compound & symmetry & functional & Ga NQCC (absolute value) [MHz] & maximum gallium nuclear quadrupole resonance (NQR) frequency [MHz] \\
\hline
Sc$_4$IrZn$_2$Ga & #166 & r²SCAN & 8.04 & 4.02 \\